| Formula | System | Functional | Remark | Result |
|---|---|---|---|---|
| gaseous SeH(OiPr) | name: hydrido(isopropoxo)selenium | binary-encounter-Bethe (BEB) theory on Hartree-Fock orbitals with an ωB97M-V threshold | not checked against measurements | σ_max (total electron-impact ionization) 13.5 Å²; incident electron energy at maximum ionization cross section 74 eV |
| gaseous TiMeF2 | name: difluoro(methyl)titanium | binary-encounter-Bethe (BEB) theory on Hartree-Fock orbitals with an ωB97M-V threshold | not checked against measurements; Hartree-Fock's electronic state may differ from DFT's | σ_max (total electron-impact ionization) 7.89 Å²; incident electron energy at maximum ionization cross section 94 eV |
| gaseous GeCl(NH2)3 | name: triaminochlorogermane | binary-encounter-Bethe (BEB) theory on Hartree-Fock orbitals with an ωB97M-V threshold | not checked against measurements | σ_max (total electron-impact ionization) 13.3 Å²; incident electron energy at maximum ionization cross section 76 eV |
| gaseous RhCl2(NH2) | name: amidodichlororhodium | binary-encounter-Bethe (BEB) theory on Hartree-Fock orbitals with an ωB97M-V threshold | not checked against measurements; Hartree-Fock's electronic state may differ from DFT's; a ground state's spin is unsure | σ_max (total electron-impact ionization) 13.3 Å²; incident electron energy at maximum ionization cross section 78 eV |
| gaseous InMe(SMe) | name: (methanethiolato)(methyl)indium | binary-encounter-Bethe (BEB) theory on Hartree-Fock orbitals with an ωB97M-V threshold | not checked against measurements | σ_max (total electron-impact ionization) 14.2 Å²; incident electron energy at maximum ionization cross section 67 eV |
| gaseous PO2Br | name: bromodioxophosphorus | binary-encounter-Bethe (BEB) theory on Hartree-Fock orbitals with an ωB97M-V threshold | not checked against measurements | σ_max (total electron-impact ionization) 8.05 Å²; incident electron energy at maximum ionization cross section 84 eV |
| gaseous CF3OCHF2 | name: difluoromethyl trifluoromethyl ether | binary-encounter-Bethe (BEB) theory on Hartree-Fock orbitals with an ωB97M-V threshold | - | σ_max (total electron-impact ionization) 8.70 Å² |
| gaseous SnMe3(CH2Ph) | name: (benzyl)trimethyltin | binary-encounter-Bethe (BEB) theory on Hartree-Fock orbitals with an ωB97M-V threshold | not checked against measurements | σ_max (total electron-impact ionization) 28.0 Å²; incident electron energy at maximum ionization cross section 70 eV |
| gaseous AlH2(OSiH3) | name: dihydrido(siloxo)aluminium | binary-encounter-Bethe (BEB) theory on Hartree-Fock orbitals with an ωB97M-V threshold | not checked against measurements | σ_max (total electron-impact ionization) 8.92 Å²; incident electron energy at maximum ionization cross section 68 eV |
| gaseous ZrOBr2 | name: dibromooxozirconium | binary-encounter-Bethe (BEB) theory on Hartree-Fock orbitals with an ωB97M-V threshold | not checked against measurements; Hartree-Fock's electronic state may differ from DFT's | σ_max (total electron-impact ionization) 12.7 Å²; incident electron energy at maximum ionization cross section 70 eV |
| gaseous nHexNH2 | name: hexylamine | binary-encounter-Bethe (BEB) theory on Hartree-Fock orbitals with an ωB97M-V threshold | - | σ_max (total electron-impact ionization) 18.4 Å² |
| gaseous PbCl | name: lead monochloride | binary-encounter-Bethe (BEB) theory on Hartree-Fock orbitals with an ωB97M-V threshold | not checked against measurements; too low, as an outer core shell is left out | σ_max (total electron-impact ionization) 7.98 Å²; incident electron energy at maximum ionization cross section 54 eV |
| gaseous InMe2(NEt2) | name: (diethylamido)dimethylindium | binary-encounter-Bethe (BEB) theory on Hartree-Fock orbitals with an ωB97M-V threshold | not checked against measurements | σ_max (total electron-impact ionization) 23.4 Å²; incident electron energy at maximum ionization cross section 75 eV |
| gaseous NH2I | name: iodoamine | binary-encounter-Bethe (BEB) theory on Hartree-Fock orbitals with an ωB97M-V threshold | not checked against measurements | σ_max (total electron-impact ionization) 7.75 Å²; incident electron energy at maximum ionization cross section 62 eV |
| gaseous InHI2 | name: hydridodiiodoindium | binary-encounter-Bethe (BEB) theory on Hartree-Fock orbitals with an ωB97M-V threshold | not checked against measurements | σ_max (total electron-impact ionization) 14.5 Å²; incident electron energy at maximum ionization cross section 58 eV |
| gaseous SiH3(OtBu) | name: (tert-butoxy)silane | binary-encounter-Bethe (BEB) theory on Hartree-Fock orbitals with an ωB97M-V threshold | not checked against measurements | σ_max (total electron-impact ionization) 15.6 Å²; incident electron energy at maximum ionization cross section 77 eV |